Task: estimate the MACE-MPA-0 (machine-learned potential) result for C substituting for B (site 2 of 3) in CrAlB3 [Cm] (1 in 18).
Answer: substitutional energy 1.26 eV

Task: estimate the vdW-DF2 result for Al substituting for Si in PbSiC2 [P-4m2] (1 in 8) (remark: doubtful: it includes the strain energy of another functional's geometry).
Answer: substitutional energy -0.49 eV

Task: estimate the AM05 result for niobium substituting for titanium in TiCuNa<sub>2</sub>S<sub>4</sub> [P-6m2] (1 out of 4) (remark: doubtful: it includes the strain energy of another functional's geometry).
Answer: substitutional energy 0.71 eV

Q: What does PBEsol give for N substituting for O in ZrO2 [P42/nmc] (1 in 16)?
A: The substitutional energy is 5.54 eV.

Task: estimate the PBEsol result for copper substituting for cadmium in ordered Cd<sub>0.5</sub>Zn<sub>0.5</sub>Se<sub>0.5</sub>Te<sub>0.5</sub> [R3m] (1 out of 7).
Answer: substitutional energy 1.31 eV

Q: What does PBE give for scandium substituting for hafnium (site 1 of 2) in HfSiC<sub>2</sub> [Cm] (biaxially strained by -1.5% in the ordered crystal's own (11-20) plane, 1 out of 8)?
A: The substitutional energy is 0.98 eV.

Task: estimate the r2SCAN result for vanadium substituting for tantalum in NbTaO<sub>5</sub> [P2/m] (1 out of 4).
Answer: substitutional energy 2.81 eV

Task: estimate the MACE-MPA-0+D3(BJ) (machine-learned potential) result for arsenic substituting for selenium (site 4 of 7) in ordered AlSe<sub>0.875</sub>S<sub>0.125</sub> [P3m1] (1 out of 28).
Answer: substitutional energy 1.65 eV

Q: What does PBEsol give for aluminum substituting for zinc (site 3 of 3) in ordered Mg<sub>0.5</sub>Zn<sub>0.5</sub>O [Amm2] (1 out of 6)?
A: The substitutional energy is -1.60 eV.

Task: estimate the MACE-MPA-0 (machine-learned potential) result for antimony substituting for tin in SnCdP<sub>2</sub> [R3m] (1 out of 7).
Answer: substitutional energy 0.65 eV

Task: estimate the SevenNet-l3i5 (machine-learned potential) result for Co substituting for Fe (next to 4 Fe, 2 Ni, 2 Pd and 4 Pt) in Fe3PtPdNi [Amm2] (1 in 18).
Answer: substitutional energy 0.59 eV

Task: estimate the PBE+D3(BJ) result for mercury substituting for gallium in zinc-blende GaSb (1 out of 16) (remark: doubtful: it includes the strain energy of another functional's geometry).
Answer: substitutional energy 0.76 eV

Q: What does PET-OMat-S (machine-learned potential) give for boron substituting for germanium in Ge<sub>3</sub>N<sub>4</sub> [I-43d] (1 out of 12)?
A: The substitutional energy is 0.00 eV.

Task: estimate the PBE+D3(BJ) result for phosphorus substituting for sulfur in ordered HfS<sub>0.5</sub>Se<sub>0.5</sub>Te [P3m1] (1 out of 4).
Answer: substitutional energy 1.75 eV

Task: estimate the r2SCAN result for W substituting for Zr (site 1 of 2) in Zr4MoC5 [R-3m] (1 in 12) (remark: doubtful: it includes the strain energy of another functional's geometry).
Answer: substitutional energy 2.26 eV

Task: estimate the r2SCAN result for Pt substituting for Au in AuIn2 [Fm-3m] (1 in 8) (remark: doubtful).
Answer: substitutional energy -0.86 eV